compound	symmetry	functional	remark	result
Zn4SSe3	P3m1, trigonal	DFT (PBEsol)	-	E_f -0.70 eV per atom
NbPtS4	P2/m, monoclinic	DFT (PBE)	doubtful: it includes the strain energy of another functional's geometry	E_f -0.62 eV per atom
Y2Sc2AlN5	R3m, rhombohedral	DFT (PBEsol)	-	E_f -1.74 eV per atom
Li2NbOsS6	R3, rhombohedral	DFT-LDA	-	calculated density 4.847 g cm⁻³; average nearest-neighbor distance ⟨dNN⟩ 2.340 Å; lattice constant a 6.070 Å; cell parameter along the c axis 15.76 Å; average distance from the S site to its 3 nearest neighbors 2.366 Å